## copper aluminium ditelluride (CuAlTe$_{2}$) (Pm)
rVV10 results
bulk modulus B: 26 GPa

## AgCuAl$_{2}$Te$_{4}$ (I-42m)
MACE-MPA-0 (machine-learned potential) results
bulk modulus B: 43 GPa

## PbBiAsO$_{5}$ (P-1)
MACE-MPA-0 (machine-learned potential) results
bulk modulus B: 29 GPa

## cobalt phosphoselenide (CoPSe) (P2$_{1}$/c)
DFT (PBEsol) results
bulk modulus B: 154 GPa

## TaNbSi (Fmmm)
PET-MAD-S 1.6 (machine-learned potential) results
bulk modulus B: 172 GPa

## Rb$_{4}$SSe (P4/mmm)
PET-OMat-S+D3(BJ) (machine-learned potential) results
bulk modulus B: 16 GPa

## GeSSe (P2$_{1}$/c)
PET-MAD-S 1.6+D3(BJ) (machine-learned potential) results
bulk modulus B: 16 GPa

## LaNiGeN (P4/nmm)
MACE-MPA-0 (machine-learned potential) results
bulk modulus B: 94 GPa